First-principles data

r2SCAN+rVV10 predicts that a full inhibitor layer of benzenethiol (bound by PhSH → C6H5* + S* + ½ H2) on bare tungsten(110) (1.48 nm² cell, 2.0 molecules per nm²) (remark: the first product reacted further; this form may be reached only by further steps) has a ⟨d(C–W)⟩ for bonds to the surface of 2.38 Å, a mean Q_Bader of a molecule's largest adsorbed fragment of -1.31 e and a change in the cell's dipole moment from the uninhibited surface (positive if its positive end points outward) of 0.80 e Å.